DFT results

Task: estimate the r2SCAN+rVV10 result for aniline adsorbed on bare RuO2(110) (coverage 0.85 per nm², intact) (remark: the slab's magnetism is unchecked; the slab's magnetism is probably much exaggerated).
Answer: shortest interfacial C-Ru bond, adsorbate C to substrate Ru 2.62 angstrom, shortest interfacial N-Ru bond, adsorbate N to substrate Ru 2.20 angstrom, shortest N-H···O hydrogen bond length, from adsorbate H to acceptor O 2.06 angstrom, largest change in C–N bond distance upon adsorption 0.040 angstrom, largest change in N–H bond distance upon adsorption 0.021 angstrom and largest-magnitude change in C-C bond length on adsorption (signed) 0.014 angstrom

Q: What does HSE06 on r2SCAN geometries give for a Ga atom (bonded to 4 O; 3.42 Å from the defect) at an O vacancy (charge 0; the missing O was bonded to 3 In and 1 Ga; nearest metals Ga at 1.4 Å, In at 1.9 Å, In at 2.2 Å, In at 2.6 Å and Ga at 3.4 Å) in InGaZnO4 (amorphous) (remark: such values missed their lab check; a learned potential made the glass)?
A: The ⁷¹Ga C_Q is 17.0 MHz.